Calculated properties

1. Zr3Au4Zn4 (space group #71): r2SCAN Zr 4d partial density of states at the Fermi level per eV per Zr atom 1.03, Au 5d partial density of states at the Fermi level per eV per Au atom 0.074, Zn 3d partial density of states at the Fermi level per eV per Zn atom 0.008
2. La2CuSn3 (space group Fmmm): r2SCAN ΔE_f -0.70 eV per atom
3. Cs3InSb2 (space group #72): r2SCAN+rVV10 average Bader volume per Cs atom 43.0 Å³, average Bader volume per In atom 25.7 Å³, average Bader volume per Sb atom 56.3 Å³
4. IrTeI (space group #11): r2SCAN+rVV10 shifted to the HSE06 gap calculated E_onset − E_g 0.21 eV, direct absorption onset at α = 10 μm⁻¹ 1.76 eV, direct-transition absorption coefficient α(589 nm) 24 per μm, photovoltaic efficiency limit of a 0.5 μm film from direct optical transitions 26.0 %